First-principles data

HSE06 predicts that the Li_{In} defect in zinc-blende InP (lowest-energy configuration for each charge state) has an isotropic elastic dipole in charge state -2 with the Fermi level at the VBM (positive for lattice expansion) of -3.5 eV.

PBEsol ΔSCF on r2SCAN+rVV10 geometries predicts that a surface Ru atom (bonded to 2 H and 9 Ru, and to N of the adsorbate; 0.1 Å above the adsorbate-free surface's top heavy atom; one of 3 alike) beside reacted atomic N (turned into NH (with H from the slab, on Ru)) on H_fcc/Ru(0001) at θ_H = 1 (adsorption density 0.99 nm⁻²) (remark: other products may be lower) has a Ru 3d5/2 core-level binding energy relative to E_F (calibrated against one experimental peak) of 280.03 eV and a Ru 3d5/2 binding energy shift relative to the substrate peak of 0.04 eV.

DD-RSH-CAM predicts that the C_{i} defect in monoclinic As2Se3 has a C–Se nearest-neighbour bond length for charge +2 of 1.81 Å, a C–Se nearest-neighbour bond length for charge 0 of 1.76 Å, a C–Se nearest-neighbour bond length for charge -1 of 1.82 Å and a C–As nearest-neighbour bond length for charge -2 of 1.86 Å.

r2SCAN predicts that an O atom (bonded to 1 Ga and 2 Zn; 3.87 Å from the defect) at interstitial H (charge +1; as a hydroxyl; nearest metals Ga at 2.4 Å, Zn at 2.4 Å, Zn at 2.6 Å, Ga at 3.2 Å and Zn at 3.4 Å) in amorphous mixed oxide of indium, gallium and zinc in the atomic proportions 1:3:6 (remark: not checked against measurements; a learned potential made the glass; without the cell's charged background, about 0.2 eV higher per unit of positive charge; with the core hole its sign may differ) has an initial-state chemical shift of the O 1s binding energy from its mean in the defect-free film of -0.08 eV and a defect-induced initial-state shift in the O 1s binding energy of the same atom of 0.01 eV.

r2SCAN+rVV10 gives CoCp2 adsorbed on bare TiN(100) (coverage 0.86 per nm², intact) a shortest bond length between an C atom of the adsorbate and an Ti atom of the surface of 2.75 Å, a largest Δr(Co–C) upon adsorption of 0.070 Å and a maximum change in C–C bond length upon adsorption of -0.030 Å.

r2SCAN+rVV10 gives the etch step (*O)2(*SiH)SiF + HF(g) → (*O)(*SiH)SiF2 + *OH (HF breaking the Si-O back bond; O inserted in two of its back bonds) on Si(100)-(2×1), with one H on each dimer atom (1.18 nm² cell) (remark: this method missed its lab check on barriers) an activation energy from the adsorbed state of 0.88 eV, a TS energy relative to isolated reactants of 0.47 eV and a reverse barrier height of 1.09 eV.

r2SCAN gives H interstitial near Si3N4 on both polar faces of Al0.25Ga0.75N (3.6 Å into the Al0.25Ga0.75N from interface 1, the metal face, (0001), of Al0.25Ga0.75N against Si3N4, bonded to 1 N at charge +1, bonded to 1 Al + 2 Ga at charge -1, Fermi level at the VBM of Al0.25Ga0.75N, against H2 molecules) (remark: one site in one model; the H stays a proton, with its electrons on the stack's own atoms; not checked against measurements) a defect formation energy in charge state 0 of 2.41 eV.

transition-state theory on optB88-vdW//r2SCAN+rVV10 predicts that the reaction CoCp(CO)2 → Co(C5H5)(CO)* + CO* (CoCp(CO)2 = dicarbonyl(cyclopentadienyl)cobalt) on clean W(110) (1.13 nm² periodic slab, gas held at 10 Pa) (remark: r2SCAN+rVV10 missed its lab check on sticking probabilities; an upper limit; no saddle was found) has a log10 of the reactive sticking probability at 250 °C of 0.0.

LAK on r2SCAN geometries gives interstitial H (charge 0; as H on metal; nearest metals Zn at 1.7 Å, In at 2.1 Å, Ga at 2.7 Å, Zn at 2.8 Å and Ga at 3.0 Å) in amorphous InGaZnO4 (cooled at 270 K/ps) (remark: not checked against measurements; a learned potential made the glass; the structure isn't a minimum in HSE06; this form is never the stable one in HSE06) an rms width of the whole ESR spectrum from In, Ga and H hyperfine coupling of 25.6 mT, a standard deviation of the full EPR spectrum due to In, Ga and H hyperfine splittings excluding the largest-contributing nucleus of 13.4 mT and an unpaired-spin participation ratio relative to the cell size (about 170 atoms) of 0.051.

ωB97M-V/SMD//B3LYP-D4 predicts that the aqueous cleavage of the Hf-O bond of Hf(OH)3-OAl(OH)2(H2O) (a cluster model of doped or mixed HfO2) by HF2⁻ (3 added explicit waters, c(etchant) = 1 mol/L, via initial addition of the new group to the metal) (remark: this method missed its lab check; includes the metal's uptake of water; the metal may hold too few waters; forms with a further bridge, which can be much lower, were left out) has an electronic energy of the exit-channel complex relative to the separated-reactant asymptote of -217.2 kJ mol⁻¹.

ωB97X-D3(BJ) predicts that gaseous NbCl5(PH3)⁺ (doublet, in loosely held pieces, cation of: pentachloro(phosphine)niobium) (remark: DFT may falsely share the charge between the ion's pieces) has a shortest niobium–chlorine distance of 2.215 Å and a r(Nb-P) of 4.192 Å.

LDA gives antipolar orthorhombic (Pbca) ZrO2 doped with 3.12 cat.% Mg, charge-compensated by oxygen vacancies on 1.56% of the O sites (coherent with the (001) plane of the polar phase at 0% biaxial strain, in its own most stable orientation, one SQS supercell (Zr31MgO63)) (remark: not checked against measurements) a relative energy with respect to the ferroelectric Pca2_1 film of -9.4 meV per formula unit.

HSE06 on r2SCAN geometries predicts that Ga-doped SiGe (F-43m, 7.3×10²⁰ cm⁻³, 3.12% of Si sites substituted) (ordered alloy, neutral dopants in a periodic supercell, undoped r2SCAN lattice parameters, without SOC) (remark: this method missed its lab check) has a m*_opt (holes) of 0.320 mₑ and an unscreened plasma energy ħω_p of 1.78 eV.

RPBE at r2SCAN's lattice gives the Sn_{Hf}–Si_{Hf} complex in m-HfO2 (charge state -2, C1 symmetry) (remark: the structure may be metastable in r2SCAN) a ⟨d(Si–O)⟩ over 3 O neighbors of the defect Si of 1.664 Å.

r2SCAN predicts that a regular Si-Si bond with added H and NH2 near the interface of SiO2 on Si(001) (model 2) (1.9 Å into the Si from interface 1) (remark: one site in one model; this method missed its lab check) has a d(N-H), q = 0 of 1.015 Å, a N-H stretch harmonic vibrational frequency in the 0 charge state of 3511 1/cm, a N-H stretching-mode wavenumber including anharmonicity, charge state 0 of 3367 1/cm, a harmonic N-D stretch wavenumber at charge state 0 of 2565 1/cm and an anharmonic N–D stretching-mode wavenumber (q = 0) of 2488 1/cm.

transition-state theory on r2SCAN+rVV10 predicts that the reaction [C4H9S]* + MoCl5 → Cl* + [C4H9S]MoCl4 at a full inhibitor layer of butanethiol (bound by BuSH + OH* → C4H9S* + H2O; 5.6 per nm²) on Cu2O(100) with 5.6 bridging OH per nm² (a model of copper's native oxide) (1.43 nm² cell, gas at 10 Pa) (remark: not checked against measurements; a higher saddle may lie on the way; a surface atom is drawn up, over an unknown barrier; from a constrained structure, not a true saddle; includes a rearrangement of the surface; the top may be a constrained point on the way into the layer; with estimated vibrations) has a log10 of the reactive sticking probability at 400 °C of -14.9.

HSE06 on r2SCAN geometries gives an O atom (bonded to 3 Ga; to 3 Ga and 1 Zn without the defect; 3.35 Å from the defect) at an O vacancy (charge +2; the missing O was bonded to 2 Ga and 1 Zn; nearest metals Zn at 2.6 Å, Ga at 2.9 Å, Ga at 3.0 Å, Ga at 3.1 Å and Ga at 3.2 Å) in amorphous Ga-Zn oxide (Ga:Zn = 2:1) (remark: such values missed their lab check; a learned potential made the glass) a nuclear quadrupole coupling constant C_Q of ¹⁷O of 4.47 MHz.

RPBE//PBE0-D3(BJ) predicts that the gas-phase reaction Sc(Me-amd)Cp2 → Sc(CH3)Cp2 + CH3NCNCH3 (Me-amd: N,N'-dimethylacetamidinate) (remark: not checked against measurements) has a 298 K enthalpy of reaction of 206.7 kJ mol⁻¹.

r2SCAN gives Al-terminated CsCl-type NiAl(100) with an ordered adlayer of one H atom per primitive surface cell (smallest surface unit cell) (remark: not checked against measurements; the layer's order was imposed; the layer has no moiré or disorder to scatter from) a fraction of electrons reflected into a different band of 0.00.

RPBE//r2SCAN+rVV10 gives the etch reaction Mo(s) + 3 CO(g) → Mo(CO)3(g) of bulk molybdenum in Im-3m (remark: only r2SCAN+rVV10 has a lab check's verdict) an overall reaction energy per atom removed of -0.04 eV.

r2SCAN+rVV10 on r2SCAN geometries gives interstitially incorporated Ru in amorphous Si3N4 (lowest-energy site per supercell, averaged over supercells) (remark: not checked against measurements; a learned potential made the glass; the guest binds to a flaw of the glass in some cells; charge or spin leaves the guest in some cells; inside a band) a (4+/3+) transition level above the valence band of -0.89 eV.

scalar-relativistic PBE0 predicts that the neon–tungsten neutral-atom pair in isolation (lowest electronic state found, relative to the separated-atom limit) (remark: not checked against measurements; lacks spin-orbit coupling, which matters here) has a potential energy of interaction with the atoms 1.4 Å apart of 13.87 eV, a potential energy of interaction with the atoms 1.5 Å apart of 8.914 eV, a potential energy of interaction with the atoms 1.6 Å apart of 5.843 eV, a potential energy of interaction with the atoms 1.8 Å apart of 2.831 eV, a potential energy of interaction with the atoms 2 Å apart of 1.680 eV and a potential energy of interaction with the atoms 2.2 Å apart of 0.889 eV.

DD-RSH-CAM predicts that the Hf_{W} defect in 2H-WSe2 has a Hf–Se nearest-neighbour bond length for charge 0 of 2.60 Å, an off-centre displacement of the Hf atom at charge 0 of 0.01 Å, a Hf–Se nearest-neighbour bond length for charge -1 of 2.60 Å, an off-centre displacement of the Hf atom at charge -1 of 0.00 Å, a Hf–Se nearest-neighbour bond length for charge -2 of 2.60 Å and an off-centre displacement of the Hf atom at charge -2 of 0.01 Å.

PBE0-D3(BJ) gives gaseous WCl5(CO) a permanent electric dipole moment of 2.03 D, a HOMO eigenvalue of -7.18 eV, a calculated energy difference between the LUMO and the HOMO of 2.52 eV, a ZPE of 38.3 kJ mol⁻¹, a standard molar entropy at 298 K of 458 J/(mol K) and a wavenumber of the strongest IR-active mode in the harmonic approximation of 2240 1/cm.